Relaxed structures from a DFT study of N on C's site next to a vacancy of C in C (Fd-3m)

They can include metastable forms, forms that only their symmetry keeps from distorting, and reference structures, such as a clean host or a free molecule. Many lattices were held, and may come from another functional. Learned potentials proposed many of the starting structures, and made any amorphous part.

A supercell with the defect (94 C and 1 N atoms, charge -1, net moment 2 μB), relaxed in r2SCAN:
95
Lattice="-7.1196 3.5598 3.5598 -7.1196 -5.3397 1.7799 0 1.7799 8.8994" pbc="T T T"
C -4.002 -2.222 1.334
C -2.225 -0.444 1.324
C -4.896 -3.117 2.22
C -3.115 -1.333 2.224
C -1.343 0.444 2.22
C -4.926 0.388 2.28
C -7.569 -4.007 3.111
C -5.784 -2.225 3.111
C -7.559 -0.443 3.115
C -4.009 -0.441 3.109
C -5.762 1.328 3.102
C -2.228 1.341 3.11
C -6.679 -3.114 3.999
C -8.451 -1.328 4.001
C -4.89 -1.341 4.01
C -6.671 0.45 4.006
C -3.117 0.445 4.002
C -8.441 2.213 4.006
C -4.892 2.223 3.997
C -10.177 -3.077 4.066
C -11.113 -2.241 4.882
C -7.564 -2.222 4.893
C -4.007 -2.225 4.894
C -9.343 -0.444 4.895
C -5.78 -0.442 4.894
C -2.225 -0.443 4.893
C -7.557 1.332 4.895
C -4.002 1.336 4.892
C -5.78 3.113 4.89
C -8.452 -3.116 5.792
C -13.794 -1.338 5.781
C -10.24 -1.33 5.789
C -6.678 -1.329 5.785
C -3.118 -1.338 5.784
C -8.457 0.447 5.788
C -4.894 0.449 5.788
C -1.337 0.445 5.785
C -6.675 2.227 5.785
C -3.117 2.225 5.787
C -7.565 -3.999 6.674
C -9.345 -2.223 6.676
C -5.786 -2.218 6.671
C -11.123 -0.443 6.675
C -7.566 -0.44 6.678
C -4.002 -0.446 6.673
C -9.345 1.337 6.675
C -5.781 1.345 6.684
C -2.223 1.335 6.675
C -7.57 3.119 6.667
C -6.685 -3.102 7.563
C -12.017 -1.334 7.563
C -8.463 -1.33 7.571
C -4.897 -1.333 7.565
C -10.239 0.447 7.569
C -3.118 0.441 7.562
C -6.675 0.45 7.57
C -8.456 2.227 7.565
C -4.889 2.241 7.582
C -6.689 4.009 7.553
C -12.908 -0.441 8.447
C -11.124 -2.224 8.458
C -7.566 -2.22 8.452
C -9.353 -0.443 8.464
C -5.781 -0.441 8.458
C -7.557 1.344 8.458
C -3.995 1.346 8.472
C -5.782 3.156 8.456
C -8.452 -3.113 9.34
C -6.678 -1.336 9.344
C -8.458 0.445 9.35
C -12.019 0.454 9.334
C -4.893 0.452 9.348
C -3.059 2.161 9.308
C -10.252 -1.344 9.363
C -6.661 2.239 9.353
C -5.782 -2.234 10.225
C -7.57 -0.452 10.238
C -11.164 -0.448 10.237
C -9.35 1.326 10.236
C -5.765 1.348 10.243
C -7.56 3.114 10.234
C -9.359 -2.239 10.252
N -12.094 -1.257 11.048
C -8.467 -1.342 11.127
C -10.252 0.428 11.133
C -6.681 0.44 11.12
C -8.457 2.22 11.125
C -6.659 3.997 11.11
C -9.357 -0.463 12.024
C -12.901 -0.446 11.975
C -11.123 1.331 12.014
C -9.341 3.112 12.014
C -7.553 4.891 12.005
C -12.008 0.428 12.889
C -10.236 2.224 12.905

A supercell with the defect (94 C and 1 N atoms, charge -1, net moment 2 μB), relaxed in HSE06:
95
Lattice="-7.1196 3.5598 3.5598 -7.1196 -5.3397 1.7799 0 1.7799 8.8994" pbc="T T T"
C -4.002 -2.223 1.334
C -2.223 -0.446 1.326
C -4.895 -3.118 2.221
C -3.115 -1.333 2.224
C -1.342 0.444 2.221
C -4.927 0.386 2.282
C -7.568 -4.007 3.111
C -5.784 -2.226 3.111
C -7.558 -0.443 3.115
C -4.008 -0.443 3.111
C -5.764 1.328 3.103
C -2.226 1.34 3.112
C -6.679 -3.114 3.999
C -8.451 -1.329 4.001
C -4.89 -1.341 4.01
C -6.671 0.45 4.007
C -3.116 0.445 4.002
C -8.441 2.213 4.006
C -4.891 2.222 3.998
C -10.175 -3.076 4.067
C -11.113 -2.24 4.884
C -7.564 -2.223 4.893
C -4.007 -2.225 4.894
C -9.343 -0.444 4.895
C -5.78 -0.442 4.894
C -2.225 -0.444 4.894
C -7.557 1.331 4.895
C -4.001 1.336 4.892
C -5.78 3.113 4.89
C -8.451 -3.116 5.792
C -13.794 -1.338 5.781
C -10.24 -1.33 5.789
C -6.678 -1.329 5.785
C -8.457 0.447 5.788
C -4.893 0.449 5.789
C -1.336 0.445 5.785
C -6.674 2.226 5.786
C -3.117 2.225 5.787
C -7.565 -3.999 6.675
C -9.345 -2.223 6.676
C -5.786 -2.218 6.671
C -11.123 -0.442 6.676
C -7.566 -0.44 6.678
C -4.002 -0.447 6.673
C -9.344 1.336 6.676
C -5.781 1.345 6.684
C -2.223 1.335 6.675
C -7.57 3.118 6.667
C -6.685 -3.101 7.563
C -12.017 -1.335 7.563
C -8.463 -1.331 7.571
C -4.897 -1.333 7.565
C -10.239 0.447 7.569
C -6.674 0.45 7.57
C -3.118 0.44 7.562
C -8.456 2.227 7.565
C -4.889 2.241 7.582
C -6.689 4.008 7.552
C -12.908 -0.441 8.447
C -11.124 -2.224 8.458
C -7.566 -2.22 8.452
C -9.353 -0.443 8.464
C -5.781 -0.441 8.458
C -7.556 1.344 8.458
C -3.995 1.344 8.471
C -5.782 3.158 8.456
C -8.451 -3.113 9.34
C -6.678 -1.336 9.344
C -8.457 0.445 9.35
C -12.018 0.455 9.334
C -4.893 0.451 9.348
C -10.237 2.221 9.344
C -3.057 2.159 9.307
C -10.252 -1.344 9.363
C -6.66 2.24 9.353
C -5.782 -2.234 10.225
C -7.57 -0.452 10.238
C -11.166 -0.449 10.238
C -9.35 1.326 10.237
C -5.767 1.346 10.243
C -7.561 3.114 10.234
C -9.357 -2.239 10.251
N -12.099 -1.251 11.042
C -8.467 -1.342 11.127
C -10.252 0.428 11.133
C -6.681 0.44 11.12
C -8.457 2.22 11.125
C -6.658 3.997 11.11
C -9.355 -0.461 12.024
C -12.9 -0.446 11.973
C -11.123 1.331 12.014
C -9.341 3.112 12.014
C -7.553 4.891 12.005
C -12.008 0.428 12.889
C -10.235 2.224 12.905

A supercell with the defect (94 C and 1 N atoms, charge -1, net moment 2 μB), relaxed in PBEsol:
95
Lattice="-7.1196 3.5598 3.5598 -7.1196 -5.3397 1.7799 0 1.7799 8.8994" pbc="T T T"
C -4.002 -2.222 1.334
C -2.226 -0.444 1.325
C -4.896 -3.118 2.22
C -3.115 -1.333 2.224
C -1.343 0.444 2.22
C -4.926 0.388 2.28
C -7.568 -4.007 3.111
C -5.784 -2.225 3.11
C -7.558 -0.443 3.115
C -4.008 -0.44 3.109
C -5.762 1.329 3.101
C -2.228 1.34 3.11
C -6.679 -3.114 3.999
C -8.451 -1.328 4.001
C -4.89 -1.341 4.01
C -6.671 0.45 4.006
C -3.117 0.445 4.002
C -8.441 2.213 4.005
C -4.892 2.223 3.998
C -10.177 -3.077 4.065
C -11.113 -2.242 4.882
C -7.564 -2.222 4.893
C -4.007 -2.225 4.894
C -9.343 -0.444 4.895
C -5.78 -0.441 4.894
C -2.225 -0.444 4.894
C -7.557 1.331 4.895
C -4.002 1.336 4.892
C -5.78 3.113 4.89
C -8.452 -3.116 5.792
C -13.794 -1.338 5.781
C -10.24 -1.33 5.789
C -6.678 -1.329 5.785
C -3.118 -1.338 5.784
C -8.457 0.447 5.788
C -4.894 0.449 5.788
C -1.336 0.445 5.785
C -6.675 2.227 5.785
C -3.117 2.225 5.787
C -7.565 -3.999 6.675
C -9.345 -2.223 6.676
C -5.786 -2.218 6.671
C -11.123 -0.442 6.676
C -7.566 -0.44 6.678
C -4.002 -0.446 6.673
C -9.345 1.336 6.675
C -5.781 1.345 6.684
C -2.223 1.335 6.675
C -7.57 3.119 6.667
C -6.685 -3.102 7.563
C -12.017 -1.335 7.563
C -8.463 -1.33 7.571
C -4.897 -1.333 7.565
C -10.239 0.447 7.569
C -6.675 0.45 7.57
C -3.118 0.44 7.562
C -8.456 2.227 7.565
C -4.889 2.24 7.582
C -6.688 4.008 7.553
C -12.908 -0.442 8.447
C -11.124 -2.224 8.458
C -7.566 -2.22 8.452
C -9.353 -0.443 8.464
C -5.781 -0.441 8.458
C -7.556 1.344 8.458
C -3.996 1.346 8.472
C -5.781 3.156 8.458
C -8.451 -3.113 9.34
C -6.678 -1.336 9.344
C -8.457 0.445 9.349
C -12.019 0.454 9.335
C -4.894 0.451 9.348
C -3.059 2.161 9.308
C -10.252 -1.344 9.363
C -6.661 2.239 9.353
C -5.782 -2.234 10.225
C -11.165 -0.45 10.239
C -7.57 -0.452 10.238
C -9.35 1.326 10.237
C -5.765 1.348 10.242
C -7.561 3.114 10.234
C -9.359 -2.239 10.253
N -12.093 -1.258 11.048
C -8.467 -1.342 11.127
C -10.252 0.428 11.133
C -6.681 0.44 11.12
C -8.457 2.22 11.125
C -6.659 3.997 11.11
C -9.357 -0.463 12.024
C -12.899 -0.448 11.974
C -11.123 1.331 12.014
C -9.341 3.113 12.014
C -7.553 4.891 12.005
C -12.008 0.428 12.889
C -10.236 2.224 12.905

A supercell with the defect (94 C and 1 N atoms, charge -1, net moment 2 μB), relaxed in RPBE:
95
Lattice="-7.1196 3.5598 3.5598 -7.1196 -5.3397 1.7799 0 1.7799 8.8994" pbc="T T T"
C -4.002 -2.222 1.334
C -2.226 -0.443 1.325
C -4.896 -3.117 2.22
C -3.115 -1.332 2.224
C -1.343 0.444 2.22
C -4.923 0.391 2.277
C -7.569 -4.007 3.111
C -5.784 -2.225 3.11
C -7.559 -0.443 3.115
C -4.008 -0.44 3.108
C -5.762 1.329 3.101
C -2.229 1.34 3.109
C -6.679 -3.114 3.999
C -8.452 -1.329 4.001
C -4.891 -1.34 4.009
C -3.117 0.445 4.002
C -6.671 0.45 4.006
C -8.442 2.214 4.005
C -4.892 2.223 3.997
C -10.181 -3.08 4.062
C -11.114 -2.242 4.881
C -7.564 -2.222 4.893
C -4.007 -2.224 4.894
C -9.343 -0.444 4.895
C -5.78 -0.441 4.894
C -2.225 -0.443 4.893
C -7.558 1.332 4.895
C -4.002 1.336 4.892
C -5.78 3.113 4.89
C -8.452 -3.116 5.791
C -13.794 -1.338 5.781
C -10.24 -1.33 5.789
C -6.678 -1.329 5.784
C -3.118 -1.338 5.784
C -8.457 0.447 5.788
C -4.894 0.45 5.788
C -1.337 0.445 5.785
C -6.675 2.227 5.785
C -3.117 2.225 5.786
C -7.565 -3.999 6.674
C -9.346 -2.223 6.675
C -5.786 -2.218 6.671
C -11.123 -0.443 6.675
C -7.566 -0.44 6.678
C -4.002 -0.446 6.673
C -9.345 1.337 6.675
C -5.781 1.345 6.684
C -2.224 1.335 6.675
C -7.569 3.119 6.667
C -6.685 -3.102 7.563
C -12.017 -1.335 7.563
C -8.463 -1.331 7.57
C -4.897 -1.333 7.565
C -10.239 0.447 7.569
C -6.675 0.45 7.569
C -3.119 0.441 7.562
C -8.456 2.227 7.565
C -4.889 2.24 7.582
C -6.688 4.009 7.553
C -12.908 -0.441 8.447
C -11.124 -2.224 8.458
C -7.566 -2.22 8.452
C -9.353 -0.443 8.464
C -5.781 -0.441 8.458
C -7.557 1.343 8.458
C -3.996 1.347 8.473
C -5.781 3.155 8.457
C -8.452 -3.113 9.341
C -6.678 -1.336 9.344
C -8.457 0.445 9.349
C -12.019 0.454 9.335
C -4.894 0.452 9.348
C -3.062 2.164 9.311
C -10.252 -1.343 9.363
C -6.661 2.239 9.353
C -5.782 -2.234 10.225
C -7.57 -0.452 10.238
C -11.163 -0.449 10.238
C -9.35 1.326 10.237
C -5.765 1.348 10.242
C -7.561 3.114 10.234
C -9.36 -2.238 10.253
N -12.088 -1.264 11.054
C -8.467 -1.342 11.127
C -10.251 0.428 11.132
C -6.68 0.441 11.12
C -8.457 2.221 11.125
C -6.659 3.997 11.11
C -9.358 -0.464 12.024
C -12.9 -0.447 11.976
C -11.123 1.331 12.014
C -9.341 3.113 12.014
C -7.554 4.892 12.006
C -12.009 0.428 12.89
C -10.236 2.224 12.905
